Computed values

| compound | case | method | remark | result |
|---|---|---|---|---|
| amorphous In-Ga-Zn oxide (In:Ga:Zn = 4:2:3) | nearest metal to an H on metal at an O vacancy holding one H (charge +1) | LAK ΔSCF on r2SCAN geometries | not checked against measurements; a learned potential made the glass; without the cell's charged background, about 0.2 eV higher per unit of positive charge | core-level In 3d binding-energy shift (relative to its element's mean in the defect-free film, mean over 7 sites where that is In) 0.15 eV; core-level In 3d binding-energy shift (relative to its element's mean in the defect-free film, lowest of 7 sites where that is In) -0.29 eV; core-level In 3d binding-energy shift (relative to its element's mean in the defect-free film, highest of 7 sites where that is In) 0.70 eV; core-level In 3d binding-energy shift (relative to its element's mean in the defect-free film, mean over the 4 sites where it's bonded to 4 O and 1 H) 0.27 eV; core-level In 3d binding-energy shift (relative to its element's mean in the defect-free film, mean over the 3 sites where it's bonded to 5 O and 1 H) -0.02 eV |
| amorphous phase of In-Ga-Zn-O with 1:1:4 cation stoichiometry | O atom (bonded to 1 In, 1 Ga and 2 Zn; 3.90 Å from the defect) at an O vacancy holding two H (charge 0; as two H on metals; the missing O was bonded to 2 Ga and 1 Zn; nearest metals Zn at 1.9 Å, Ga at 1.9 Å, Ga at 2.1 Å, Ga at 3.0 Å and Ga at 3.1 Å) | r²SCAN | not checked against measurements; a learned potential made the glass; includes a lasting rearrangement of the glass; with the core hole its sign may differ | initial-state O 1s binding-energy shift (relative to its element's mean in the defect-free film) 0.10 eV; initial-state O 1s binding-energy shift (relative to the same atom without the defect) 0.00 eV |